First-principles data

Compound  Space group  Method  Result
CePaS3 (cerium protactinium sulfide)  Pnma  r²SCAN  Fermi-level density of states g(E_F) in the presence of SOC 0.61 per eV per atom
TlNiInCl6  P312  r2SCAN+U+rVV10  hull distance 28 meV per atom; ρ 3.96 g/cm³; energy of formation including the spin-orbit interaction -1.182 eV/atom
In2PbSe2Te2  Cccm  r2SCAN+rVV10  hull distance 28 meV per atom; cohesive energy E_c 3.22 eV/atom; ρ 6.40 g/cm³; energy of formation including the spin-orbit interaction -0.499 eV/atom
Am2Bi intermetallic  I4/mmm  r2SCAN+rVV10  volume-normalized absorption cross section of a small nanosphere in water (400–700 nm) 14 μm²/μm³; volume-normalized absorption cross section of a small nanosphere in water (700–1350 nm) 9.5 μm²/μm³